| compound | space group | system | method | result |
|---|---|---|---|---|
| trigonal Au₂Cu₃InSn₆ | P-3m1 | neutral missing Sn atom (site 2 of 3), 36 atoms/cell | r2SCAN+SOC | density of states within about 0.4 eV of the Fermi level 0.382 states/eV per atom |
| rhombohedral FeCoNi₃ | R3m | - | PBEsol | bulk modulus 221 GPa |
| ZnAl₂O₄ spinel | - | Br on the O site, 1/16 substitution | mBEEF | calculated widest gap near the Fermi level 3.770 eV; calculated gap between filled and empty levels 0.000 eV |
| hexagonal La₂Rh₃Zn | P6₃/mmc | - | PBEsol | lowest optical phonon at the zone centre (negative if imaginary) 41.78 cm⁻¹ |
| orthorhombic Y₂Pt₃CuGe₄ | C222 | Ir on the Pt site (4-fold site), 1/9 substitution | LDA | density of states within about 0.4 eV of the Fermi level 0.458 states/eV per atom |
| LiSmTe2 | R-3m | - | PBEsol | lattice constant a 4.402 Å; lattice constant c 20.42 Å; density 5.996 g/cm³; mean distance to the nearest neighbour 3.034 Å; mean distance from Sm to its 6 nearest neighbours 3.110 Å |
| hexagonal ZrCrAlC (11-20) surface | P-6m2 | film thickness 6.1 Å | PBEsol | mean distance to the nearest neighbour 2.154 Å; distance between the film's outermost nuclei 4.934 Å; shortest distance between two atoms 1.858 Å |
| monoclinic ScHfTe₄ | P2/m | Nb on the Hf site, 1/4 substitution | rVV10 | substitution energy 1.2 eV |
| monoclinic PdNiAu₂Sn₆ | P2₁/c | - | r2SCAN | volume 22 Å³ per atom |
| GeSbF5 | P1 | - | G0W0+BSE | binding energy of the lowest direct exciton 1.137 eV; energy of the lowest bright exciton 5.609 eV; refractive index at 589 nm with excitons 1.846 |
| ZrTi3V2C6 | C2/m | (110) surface, 8.7 Å film | PBEsol | density of states within about 0.2 eV of the Fermi level 0.369 states/eV per atom |
| MgScHf | - | (100) film, about 8 Å thick, with In for the outermost Mg | rev-vdW-DF2 | density of states within about 0.2 eV of the Fermi level 1.215 states/eV per atom |